First-principles data

methylated a-SiO2 (SiOCH model) with 2.8 Si-CH3 and 1.4 OH per nm², reaction [C4H10O3Si]H* + RuO4 → [C4H10O3Si]ORuO2(OH)* at a full inhibitor layer of butyltrihydroxysilane (bound by Si(nBu)(OH)3 → SiC4H11O3* + H*; 2.8 per nm²), 1.45 nm² cell by HSE06-D3(BJ)//r²SCAN+rVV10 (remark: not checked against measurements; an unconfirmed saddle; its electronic state is in doubt; one patch of a glass that a learned potential made; the slab may have a lower form) => ETS relative to the separated reactants 0.47 eV, activation barrier from the adsorbed state 0.97 eV
β-Si3N4(0001) with 6.0 NH2 and 6.0 NH per nm², reaction N-H* + HfCl4 → N-HfCl3* + HCl (first ligand exchange), 1.50 nm² cell by RPBE//r²SCAN+rVV10 (remark: r2SCAN+rVV10 missed its lab check on barriers; a lower path may exist) => ETS relative to separated reactants 1.11 eV, reverse activation energy from an intermediate 0.64 eV